We ran LAK ΔSCF on r2SCAN geometries on an O atom (neighbours Ga at 1.90 Å (which has 4 O), Ga at 2.06 Å (5 O), In at 2.32 Å (5 O), In at 2.32 Å (5 O); 2.76 Å from the defect) at an O vacancy holding one H (charge +1; as H on metal; the missing O was bonded to 3 In and 1 Zn; nearest metals Zn at 1.8 Å, In at 2.1 Å, In at 2.4 Å, In at 2.5 Å and Ga at 3.6 Å) in amorphous InGaZnO4 (remark: not checked against measurements; a learned potential made the glass; without the cell's charged background, about 0.2 eV higher per unit of positive charge) and found that its O 1s binding energy relative to the average for oxygen in the defect-free film is 0.46 eV.
When an O atom (bonded to 2 In and 2 Zn at 1.98 to 2.17 Å) in amorphous 3:1:2 indium-gallium-zinc oxide (defect-free, quenched sample 2) is calculated with HSE06 on r2SCAN geometries (remark: such values missed their lab check; a learned potential made the glass; the sign means little, as η is near 1), the ¹⁷O QCC (C_Q) is 3.23 MHz.
We ran HSE06 on a hydrogen substitutional on selenium (H_Se) in As2Se3 [C2/m] (on the 4i site with 3 As neighbours at a mean 2.64 Å) (remark: this method missed its lab check) and found that its most positive thermodynamically stable charge state is 1 e and its lowest thermodynamically stable charge state is -1 e.
When (cyclopentadienyl)tris(dimethylamido)hafnium adsorbed on a full inhibitor layer of butyl(dimethylamino)dimethylsilane (bound by SiMe2(nBu)(NMe2) → SiC8H20N* + ½ H2; 1.3 per nm²) on bare Cu(111) surface (1.48 nm² cell, gas at 10 Pa) is calculated with transition-state theory on optB88-vdW//r2SCAN+rVV10 (remark: not checked against measurements; with estimated vibrations), the log10(equilibrium coverage) of the molecularly adsorbed species at 250 °C, as a fraction of sites and with reactions neglected is -5.1.
We ran LDA on GaN (wurtzite, P6_3mc) ((0001) film at +2% biaxial strain, uniform polarization reversal through the layered hexagonal structure) and found that its spontaneous polarisation along c, taken as half the switched charge is 128.9 μC/cm2.
We ran LDA on r2SCAN+rVV10 geometries on a free-standing (101) film of 8 cation layers cut from non-polar orthorhombic (Pbcn) ZrO2 (indexed on a 5.0 × 5.6 × 5.2 Å cell, with 3 H2O taken up on each face per 41 Å² cell) (remark: the same calculation in r2SCAN+rVV10 missed its lab check; the Pbcn crystal isn't quite a minimum) and found that its surface energy γ (mean of both faces, relative to the crystal and free H2O at 0 K) is -0.5 J m⁻².
When R3c LiNb0.636Ta0.364O3 with a 180° domain wall on (11-20) (the Y wall, one random arrangement of 220 sites) is calculated with PBEsol on r2SCAN+rVV10 geometries (remark: not checked against measurements), the domain wall formation energy per unit area is 112 mJ/m² and the mean barrier for uniform one-step translation of the domain wall without kinks or nuclei is 26 mJ/m².
When (1,3-cyclohexadiene)(p-cymene)ruthenium adsorbed on bare Ru(0001) surface (1.01 nm² cell) is calculated with optB88-vdW//r2SCAN+rVV10 (remark: not checked against measurements; crowded by its periodic images; the adsorbed molecule has a nearly broken bond), the ΔE_ads for the molecularly adsorbed state (negative = stable) is -2.74 eV.
We ran B2GP-PLYP-D3(BJ)//ωB97X-D3(BJ) on the gas-phase ion-pair formation e⁻ + Zn(allyl)Me → Zn(allyl)⁺ + CH3⁻ + e⁻ (remark: not checked against measurements) and found that its minimum energy thermochemically required for the reaction at 0 K is 9.89 eV.
When gaseous GeEt4 (name: tetraethylgermane) is calculated with binary-encounter-Bethe (BEB) theory on Hartree-Fock orbitals with an ωB97M-V threshold (remark: not checked against measurements), the total electron ionization (EI) cross-section maximum is 26.3 Å² and the electron kinetic energy at the ionisation cross-section peak (E_peak) is 71 eV.
When Pca2₁ Hf0.5Zr0.5O2 with 6.25% V on cation sites and 3.12% N on anion sites (stress-free, one quasi-random Hf15Zr15V2O62N2 cell, single domain, axis 1 the long one and 3 along the polarization as counted from fluorite) is calculated with r2SCAN (remark: not checked against measurements), the piezoelectric strain constant d31 is -8.5 pm/V, the piezoelectric strain constant d32 is -2.1 pm/V, the piezoelectric strain constant d15 is -7.8 pm/V and the piezoelectric strain constant d24 is 7.6 pm/V.
We ran HSE06 ΔSCF on r2SCAN+rVV10 geometries on a Br atom (in Br2Hf; bonded to Hf, and to Hf of the surface; accepting an H bond from O) of the adsorbed product of the step O-H* + O-HfBr3* → (O)2HfBr2* + HBr (earlier: HfBr4 binds at O-H and loses Br as HBr) on surface-hydroxylated m-HfO2(-111) (2.3 OH_t and 2.3 OH_br per nm²) (coverage 0.76 per nm²) (remark: not checked against measurements; the product may have lower forms) and found that its Br 3d5/2 binding energy minus that of Br bonded to Hf in gaseous HfBr4 is -2.42 eV.